Simulation summary

tetragonal ZnPbBi2 (space group I-42d, tetragonal)
functional: hybrid DFT (HSE06)
E_form: 0.1 eV/atom

monoclinic SrCaAl2Si2O8F2 (space group C2, monoclinic)
functional: DFT-PBEsol
E_form: -3.2 eV/atom

cubic AuNi7 (space group Fm-3m, cubic)
functional: DFT (r2SCAN)
E_form: 0.1 eV/atom

rhombohedral CdInPSe (space group R3m, rhombohedral)
functional: DFT (LDA)
E_form: -0.4 eV/atom

spinel Zn2SiO4
functional: MACE-MPA-0 (machine-learned potential)
E_form: -2.1 eV/atom
measured: Zn2SiO4 (R-3): formation enthalpy -1636.7 kJ/mol (298 K)

rhombohedral Ir4P4TeS3 (space group R3, rhombohedral)
functional: DFT (r2SCAN)
E_form: -0.7 eV/atom

trigonal Co2ZnGe2 (space group P-3m1, trigonal)
functional: vdW-DF-cx
E_form: -0.2 eV/atom

hexagonal Mn3Sn (space group P63/mmc)
functional: rev-vdW-DF2
remark: doubtful: it includes the strain energy of another functional's geometry
E_form: 0.3 eV/atom

monoclinic InScGaAl2N5 (space group Cm, monoclinic)
functional: PET-MAD-S 1.6 (machine-learned potential)
E_form: -1.1 eV/atom

rhombohedral RuAgBi2O6 (space group R3, rhombohedral)
functional: DFT-PBEsol
E_form: -0.9 eV/atom

SrZn2As2 (space group I4/mmm)
functional: DFT-PBEsol
E_form: -0.6 eV/atom

trigonal AlSiTe3 (space group P-31m, trigonal)
functional: r²SCAN+rVV10+SOC
E_form: -0.3 eV/atom